{"compound": "Al2SiO5", "space_group": "Pnnm", "system": "(110) surface, terminated by 2 O over half a plane of Al2Si2O2 and O, from the bulk band edges", "method": "HSE06", "ionization potential [eV]": 10.44}
{"compound": "W2InNaO8", "space_group": "P2/c", "system": "(100) surface, terminated by half a plane of Na over O, from the bulk band edges", "method": "r²SCAN", "ionization potential [eV]": 4.86}
{"compound": "Sc2GeTe4", "space_group": "C2/m", "system": "(40-1) surface, ending in half a plane of Ge over Te, from the bulk band edges", "method": "HSE06", "ionization potential [eV]": 4.97}
{"compound": "beta-CuB4O7", "system": "(010) surface, terminated by O over 2 B (out of B2O4), Cu, 4 O (out of B2O4) and 2 O, from the bulk band edges", "method": "r²SCAN", "ionization potential [eV]": 6.54}
{"compound": "SbAs3Te6", "space_group": "P21/m", "system": "(10-3) surface, terminated by half a plane of Te over Te, Te and As, from the bulk band edges", "method": "HSE06", "ionization potential [eV]": 4.83}
{"compound": "Ag2PdS2O8", "space_group": "P-1", "system": "(001) surface, terminated by O over AgO, from the bulk band edges", "method": "r²SCAN", "ionization potential [eV]": 6.49}
{"compound": "MoO3", "space_group": "Cmcm", "system": "(110) surface, terminated by O over Mo, from the bulk band edges", "method": "r²SCAN", "ionization potential [eV]": 7.92, "observed": "MoO3 (Pnma): ionisation energy 9.5 eV"}
{"compound": "Ga2Ag2TeSe3", "space_group": "C2", "system": "(110) surface, terminated by Ag over Se, from the bulk band edges", "method": "HSE06", "ionization potential [eV]": 5.50}
{"compound": "Cs(C2HO4)(C2H2O4)·2H2O", "space_group": "P-1", "system": "(100) surface, terminated by CsH (out of CsH2) over O, from the bulk band edges", "method": "r2SCAN+rVV10", "ionization potential [eV]": 6.45}
{"compound": "Cd2Mg2TeSe3", "space_group": "C2", "system": "(001) surface, terminated by half a plane of Se over Mg, from the bulk band edges", "method": "r2SCAN+rVV10", "ionization potential [eV]": 6.42}
{"compound": "rutile-type NiF2", "system": "(101) surface, terminated by F over Ni, from the bulk band edges", "method": "HSE06", "ionization potential [eV]": 8.84}
{"compound": "CdZn3Se4", "space_group": "P-43m", "system": "(210) surface, ending in half a plane of Zn over Se, Zn (out of CdZn) and Se, from the bulk band edges", "method": "HSE06", "ionization potential [eV]": 6.04}
{"compound": "MgZn3S4", "space_group": "Pm", "system": "(010) surface, ending in MgZnS2 over Zn2S2, from the bulk band edges", "method": "HSE06", "ionization potential [eV]": 6.59}
{"compound": "Ba3Zr2TiO9", "space_group": "P-3m1", "system": "(01-11) surface, ending in Zr2TiO6 over Ba3O3, from the bulk band edges", "method": "r²SCAN", "ionization potential [eV]": 6.10}
{"compound": "Ca2P2Se6", "space_group": "P21/c", "system": "(010) surface, ending in Se over Se and CaP, from the bulk band edges", "method": "r²SCAN", "ionization potential [eV]": 6.18}
{"compound": "GeSb2Te4", "space_group": "Pbam", "system": "(010) surface, ending in Te over Sb, from the bulk band edges", "method": "r2SCAN+rVV10", "ionization potential [eV]": 4.41}